Crystal & Space group & Theory & Remark & Formation energy per atom [eV/atom] & expt. \\
\hline
Re$_3$S$_4$Te$_4$Zr & R3m & MS0 & doubtful: it includes the strain energy of another functional's geometry & -0.49 & - \\
CrCu$_2$ZnN (chromium copper zinc nitride) & P4/mmm & GGA-PBEsol & - & 0.08 & - \\
PbCdSnTe$_3$ (lead cadmium tin telluride) & P3m1 & PET-OMat-S (machine-learned potential) & - & -0.33 & - \\
Ag$_3$CuIn$_2$ intermetallic & Amm2 & DFT-LDA & doubtful: it includes the strain energy of another functional's geometry & -0.02 & - \\
P$_2$S$_3$ & Pnma & PET-OMat-S+D3(BJ) (machine-learned potential) & - & -0.14 & P2S3 (phase not stated): formation enthalpy = -19.2 kcal/mol (relative to white phosphorus) \\
V$_2$Ta$_2$Mo$_3$ intermetallic & C2/m & r²SCAN & - & -0.11 & - \\
9R-BaGeO$_3$ & R$\bar{3}$m & TPSS & doubtful: it includes the strain energy of another functional's geometry & -2.30 & - \\
S$_4$TeZn$_5$ & I$\bar{4}$ & HSE & - & -0.85 & - \\
SSeSi & Pmm2 & rev-vdW-DF2 & doubtful: it relaxed to a cell whose proportions differ from the given one's by over 8% & -0.50 & - \\
beta-BFe & - & WC & doubtful: it includes the strain energy of another functional's geometry & -0.44 & formation enthalpy = -17 kcal/mol (298 K) \\
SrSnZnSb2 & Cmc21 & optPBE-vdW & - & -0.43 & - \\
Fe$_3$Sn$_4$ intermetallic & C2/m & PET-OMat-S (machine-learned potential) & - & 0.02 & - \\
TlAlF6 & R-3 & HSE & - & -2.79 & - \\
In2TiSe3 & P21/m & TPSS & doubtful: it includes the strain energy of another functional's geometry & -0.72 & - \\
Fe$_3$Co$_4$Mn$_3$ intermetallic & P3m1 & HSE & doubtful: it includes the strain energy of another functional's geometry & 0.11 & - \\
zinc-blende GeSn & - & MS2 & doubtful: it includes the strain energy of another functional's geometry & 0.03 & - \\
STeY & Cm & HSE & - & -1.57 & - \\
Pb2MnWO6 & C2/m & r²SCAN & - & -1.91 & - \\
HfWSi (hafnium tungsten silicide) & P$\bar{6}$2m & HSE & doubtful: it includes the strain energy of another functional's geometry & -0.55 & - \\
Ge$_5$S$_5$SeSn & Pm & GGA-PBEsol & - & -0.31 & - \\
PtS$_2$Se$_2$Sn & Pm & rev-vdW-DF2 & - & -0.42 & - \\
Pt$_2$Ag intermetallic & I4/mmm & GGA-PBEsol & - & 0.03 & - \\
C$_4$H$_8$N$_2$S$_2$ & C2/c & rev-vdW-DF2 & - & 0.01 & - \\
CoPtAl$_2$ intermetallic & P1 & r²SCAN & doubtful: it includes the strain energy of another functional's geometry & -0.76 & - \\
SeSn$_2$Te$_3$Zn$_2$ & R$\bar{3}$m & r²SCAN & - & -0.26 & - \\
CdAg$_3$ intermetallic & Cmcm & SOGGA & - & -0.05 & - \\
WPtS4 & P2/m & rev-vdW-DF2 & - & -0.43 & - \\
double perovskite Ba$_2$INaO$_6$ & - & MACE-MPA-0 (machine-learned potential) & - & -1.97 & - \\
TaPbSe2 & P63/mmc & BEEF-vdW & - & -0.62 & - \\
SrRh2SiGe & I4mm & r²SCAN & - & -0.92 & - \\
Pt5Au & Cmmm & PET-OMat-S (machine-learned potential) & - & 0.03 & - \\
Ca$_8$Rh intermetallic & Fm$\bar{3}$m & r²SCAN & - & -0.14 & - \\